A (100) slab of Rh3Pt7 (about 14 Å thick ({110} on the underlying cubic axes), with Au for the outermost Pt) was studied in PBEsol, where its density of states within about 0.2 eV of the Fermi level equals 1.760 states/eV per atom.
Within HSE06, the (10-10) face of YPt2Ga (P6_3/mmc, hexagonal) (11.3 Å film) is found to have a density of states within about 0.2 eV of the Fermi level of 0.380 states/eV per atom.
Within HSE12s, CaYRhGa (Amm2, orthorhombic) is found to have a density of states within about 0.2 eV of the Fermi level of 0.573 states/eV per atom and a mean Fermi velocity of 4.511 10⁵ m/s.
Within PBEsol, a (110) slab of Zr2FeIn (about 9 Å thick (on the ordered crystal's own axes), with Sn for the outermost In) is found to have a density of states within about 0.2 eV of the Fermi level of 0.670 states/eV per atom.
Within r²SCAN+SOC, an atomically thin sheet of TaMoS3Te (P2/m, monoclinic) (3 layers) is found to have a density of states within about 0.2 eV of the Fermi level of 0.457 states/eV per atom.
The (110) surface of CrPt5 (P4/mmm) (7.7 Å film) was studied in HSE06, where its density of states within about 0.2 eV of the Fermi level equals 0.549 states/eV per atom, its spin polarisation near the Fermi level equals 22.36 % and its largest spin moment on one atom equals 3.570 μB.
A sheet of TaSeTe (P3m1) (2 layers) was studied in HSE06+D3(BJ), where its density of states within about 0.2 eV of the Fermi level equals 0.557 states/eV per atom.
ZrNb3N4 (P-6m2, hexagonal) was studied in PBEsol, where its density of states within about 0.2 eV of the Fermi level equals 0.213 states/eV per atom, its shear modulus (Hill average) equals 197.4 GPa, its Young's modulus (Hill average) equals 491.1 GPa, its elastic constant C11 equals 589.9 GPa, its elastic constant C12 equals 195.2 GPa and its elastic constant C13 equals 164.9 GPa.
Within MS0, HfNbAu (P4/nmm) is found to have a density of states within about 0.2 eV of the Fermi level of 0.766 states/eV per atom.
The (100) face of Mg4LaIr2 (P4_2/mnm, tetragonal) (12.6 Å film) was studied in r2SCAN, where its density of states within about 0.2 eV of the Fermi level equals 0.458 states/eV per atom.
The (0001) face of Sc4Pd2Al (R-3m, rhombohedral) (14.7 Å film) was studied in WC, where its density of states within about 0.2 eV of the Fermi level equals 0.717 states/eV per atom.
The (010) face of BaIn4Sb2 (C2/m, monoclinic) (7.6 Å film) was studied in HSE06, where its density of states within about 0.2 eV of the Fermi level equals 0.277 states/eV per atom.
The (110) face of Zr4Mn (I4/m, tetragonal) (11.0 Å film) was studied in vdW-DF-C09, where its density of states within about 0.2 eV of the Fermi level equals 1.156 states/eV per atom.
The (010) face of NiCuAl (Cmcm, orthorhombic) (11.7 Å film) was studied in EV93 (remark: doubtful), where its density of states within about 0.2 eV of the Fermi level equals 0.520 states/eV per atom.
RhNiCu4 (P4/mmm, tetragonal) was studied in HSE06, where its density of states within about 0.2 eV of the Fermi level equals 0.408 states/eV per atom.
Within LDA, the (100) face of Nb2S (P4/nmm, tetragonal) (5.0 Å film) is found to have a density of states within about 0.2 eV of the Fermi level of 0.809 states/eV per atom.
A (010) slab of Pd8AgZn2 (about 10 Å thick (on the ordered crystal's own axes), with Pt for the outermost Pd) was studied in PBEsol, where its density of states within about 0.2 eV of the Fermi level equals 1.146 states/eV per atom.
The (101) face of Ca2Pd3 (P4/mbm, tetragonal) (10.7 Å film) was studied in r²SCAN+SOC, where its density of states within about 0.2 eV of the Fermi level equals 0.358 states/eV per atom.
The (101) surface of Nb2MoGa2 (P4/mbm) (10.9 Å film) was studied in BEEF-vdW, where its density of states within about 0.2 eV of the Fermi level equals 0.611 states/eV per atom.
Within AM05, the (11-20) surface of SrCaNiZn (R3m) (8.3 Å film) (remark: doubtful) is found to have a density of states within about 0.2 eV of the Fermi level of 0.509 states/eV per atom.
The (110) face of RuPdGa2 (P4/mmm, tetragonal) (4.3 Å film) was studied in PBEsol (remark: doubtful), where its density of states within about 0.2 eV of the Fermi level equals 0.924 states/eV per atom.
ZrTa2NbN4 (P-6m2) was studied in PBEsol, where its density of states within about 0.2 eV of the Fermi level equals 0.209 states/eV per atom, its shear modulus (Hill average) equals 201.2 GPa, its Young's modulus (Hill average) equals 501.6 GPa, its elastic constant C11 equals 612.0 GPa, its elastic constant C12 equals 206.3 GPa and its elastic constant C13 equals 172.2 GPa.
Within HSEsol, BaIrIn2 (R3m, rhombohedral) is found to have a density of states within about 0.2 eV of the Fermi level of 0.477 states/eV per atom and a mean Fermi velocity of 4.950 10⁵ m/s.
Within HSEsol, the (10-10) face of GdLa2O3 (P-3m1, trigonal) (12.2 Å film) is found to have a density of states within about 0.2 eV of the Fermi level of 0.329 states/eV per atom and a spin polarisation near the Fermi level of -4.09 %.
Rh8In (I4/mmm) was studied in PBEsol, where its density of states within about 0.2 eV of the Fermi level equals 1.593 states/eV per atom, its shear modulus (Hill average) equals 121.7 GPa, its Young's modulus (Hill average) equals 315.1 GPa, its elastic constant C11 equals 428.7 GPa, its elastic constant C12 equals 148.0 GPa and its elastic constant C13 equals 188.4 GPa.
Within r2SCAN, a (0001) slab of Rh2Co (about 13 Å thick ({111} on the underlying cubic axes), with Ru for the outermost Rh) is found to have a density of states within about 0.2 eV of the Fermi level of 1.161 states/eV per atom, a spin polarisation near the Fermi level of -16.82 % and a largest spin moment on one atom of 2.035 μB.
The (100) face of FePdP (P4/nmm, tetragonal) (10.8 Å film) was studied in HSE06, where its density of states within about 0.2 eV of the Fermi level equals 0.190 states/eV per atom, its spin polarisation near the Fermi level equals -0.44 % and its largest spin moment on one atom equals 2.808 μB.
The (11-20) surface of BaZn2Al (R-3m) (8.8 Å film) was studied in GAM, where its density of states within about 0.2 eV of the Fermi level equals 0.667 states/eV per atom.
A (110) slab of IrCu (about 8 Å thick ({110} on the underlying tetragonal axes), with Ag for the outermost Cu) was studied in PBEsol, where its density of states within about 0.2 eV of the Fermi level equals 1.064 states/eV per atom.
Ba2Zn (I4/mcm, tetragonal) was studied in r2SCAN, where its density of states within about 0.2 eV of the Fermi level equals 0.980 states/eV per atom.
Within HSE06, the (100) face of La5PSe4 (I4/mmm, tetragonal) (8.5 Å film) is found to have a density of states within about 0.2 eV of the Fermi level of 0.440 states/eV per atom.
Within HSE12s, the (110) face of CsCl-type VRu (12.6 Å film) is found to have a density of states within about 0.2 eV of the Fermi level of 0.912 states/eV per atom.